Computed values

Ba5O4(O2) (Cm, #8)
functional: r2SCAN meta-GGA
cell volume per atom: 20.2 Å³ per atom

Li4MnZr2Br12 (Cmmm, #65)
functional: a learned potential, quasi-harmonic to first order, on a structure that the potential relaxed and DFT didn't
MLIP-predicted CLTE at T = 300 K, averaged over the three axes: 33.3 10⁻⁶/K
Grüneisen γ (300 K, ML potential): 1.41
thermal pressure coefficient at 300 K from a machine-learning potential: 2.21 MPa/K
linear thermal expansion coefficient along the a axis at 300 K from a machine-learning potential: 31.4 10⁻⁶/K
linear thermal expansivity parallel to b at T = 300 K (machine-learned force field): 44.2 10⁻⁶/K
thermal expansion coefficient along the c axis at 300 K from a machine-learned potential: 24.4 10⁻⁶/K